SiO2 [Fd-3m] (-0.5% biaxial strain in the (111) plane) was studied in non-SCC DFTB (tight binding), where its energy relative to the unstrained cell equals 0.752 meV/atom and its mean in-plane stress, positive in tension equals -1.489 GPa.

Sr2PdO3 [Immm, No. 71] (+2% uniaxial strain along [001], other dimensions held) was studied in PET-OMat-S+D3(BJ) (machine-learned potential), where its energy relative to the unstrained cell equals 4.485 meV/atom and its uniaxial stress, positive in tension equals 4.550 GPa.

Within MACE-MPA-0 (machine-learned potential), Fe2Co3Ni3 [Pmc21, No. 26] (+3.6% shear strain between [001] and [010]) is found to have an energy relative to the unstrained cell of 2.267 meV/atom and a shear stress of 1.824 GPa.

Within PET-MAD-S 1.6 (machine-learned potential), ordered TaAs0.5P0.5 [Imm2, No. 44] (+0.75% uniaxial strain along [100]) is found to have an energy relative to the unstrained cell of 0.720 meV/atom and a uniaxial stress, positive in tension of 1.862 GPa.

In3GaP2As2 [Cm, No. 8] (-0.8% biaxial strain in the (010) plane) was studied in GGA-PBE, where its energy relative to the unstrained cell equals 1.219 meV/atom and its mean in-plane stress, positive in tension equals -0.895 GPa.

SnGe2N4 [Pm, No. 6] (-1.5% uniaxial strain along [100]) was studied in GGA-PBE, where its energy relative to the unstrained cell equals 1.350 meV/atom and its uniaxial stress, positive in tension equals -1.925 GPa.

Ti4Nb3Al9 [P4/mmm] (-1% biaxial strain in the (001) plane) was studied in GGA-PBEsol (remark: doubtful), where its energy relative to the unstrained cell equals 2.488 meV/atom.

YAgGe [P-62m] (-1% uniaxial strain along [11-20]) was studied in GGA-PBEsol, where its energy relative to the unstrained cell equals 0.790 meV/atom and its uniaxial stress, positive in tension equals -1.301 GPa.

Within r²SCAN, YSc4InN6 [Amm2] (-2.4% biaxial strain in the (001) plane) is found to have an energy relative to the unstrained cell of 11.80 meV/atom and a mean in-plane stress, positive in tension of -5.510 GPa.

Within PW91, zinc blende cadmium telluride [F-43m, No. 216] (+1.6% uniaxial strain along [001], other dimensions held) is found to have an energy relative to the unstrained cell of 1.436 meV/atom and a uniaxial stress, positive in tension of 0.759 GPa.

Within vdW-DF-C09, GaInAsSb [Pmm2] (+4.5% shear strain between [100] and [010]) is found to have an energy relative to the unstrained cell of 3.199 meV/atom and a shear stress of 0.795 GPa.

Within MACE-MPA-0 (machine-learned potential), a 2D sheet of Ni2PClBr2 (-1.5% uniaxial strain in its plane, at right angles to a shortest lattice vector) is found to have an energy relative to the unstrained cell of 0.547 meV/atom and a uniaxial stress, positive in tension of -0.429 N/m.

Within PET-OMat-S (machine-learned potential), In2B2P3As [Pmm2, No. 25] (+1.5% biaxial strain in the (100) plane, other dimensions held) is found to have an energy relative to the unstrained cell of 4.940 meV/atom and a mean in-plane stress, positive in tension of 2.680 GPa.

A sheet of SnS (+1.5% biaxial strain in its plane) was studied in GGA-PBE, where its energy relative to the unstrained cell equals 2.062 meV/atom and its mean in-plane stress, positive in tension equals 0.606 N/m.

Within GGA-PBE, GaAlO3 [R-3] (+1.6% biaxial strain in the (0001) plane) is found to have an energy relative to the unstrained cell of 7.091 meV/atom and a mean in-plane stress, positive in tension of 7.382 GPa.

Within MEAM (force field), CoPd [P-6m2, No. 187] (+1.2% uniaxial strain along [11-20]) is found to have an energy relative to the unstrained cell of 1.056 meV/atom and a uniaxial stress, positive in tension of 2.103 GPa.

Within MACE-MPA-0 (machine-learned potential), Al6N5P [Cm, No. 8] (-3% biaxial strain in the (001) plane) is found to have an energy relative to the unstrained cell of 18.91 meV/atom and a mean in-plane stress, positive in tension of -8.550 GPa.

Within GGA-PBEsol, a 2D sheet of Bi3SbTe6 (+1.2% biaxial strain in its plane) is found to have an energy relative to the unstrained cell of 1.861 meV/atom and a mean in-plane stress, positive in tension of 0.832 N/m.

Ga3AsP2O12 [C2, No. 5] (+1.6% biaxial strain in the (001) plane) was studied in GGA-PBEsol, where its energy relative to the unstrained cell equals 0.847 meV/atom and its mean in-plane stress, positive in tension equals 0.957 GPa.

YLuO3 [P3m1, No. 156] (-1% biaxial strain in the (0001) plane) was studied in PET-OMAD-S (machine-learned potential), where its energy relative to the unstrained cell equals 0.791 meV/atom and its mean in-plane stress, positive in tension equals -0.870 GPa.

Within SevenNet-0 (machine-learned potential), cubic niobium carbide (+0.8% biaxial strain in the (001) plane) is found to have an energy relative to the unstrained cell of 2.825 meV/atom and a mean in-plane stress, positive in tension of 4.903 GPa.

Within PET-OMAD-S (machine-learned potential), alpha-hafnium (+1.5% biaxial strain in the (10-10) plane) is found to have an energy relative to the unstrained cell of 5.002 meV/atom and a mean in-plane stress, positive in tension of 2.266 GPa.

Within PET-OMat-S (machine-learned potential), RuCo2NiSi8 [C2/m, No. 12] (-2% biaxial strain in the (100) plane) is found to have an energy relative to the unstrained cell of 4.307 meV/atom and a mean in-plane stress, positive in tension of -2.486 GPa.

Within TPSS, Mg4SeTe3 [P-4m2] (+0.75% biaxial strain in the (100) plane) is found to have an energy relative to the unstrained cell of 0.665 meV/atom and a mean in-plane stress, positive in tension of 0.451 GPa.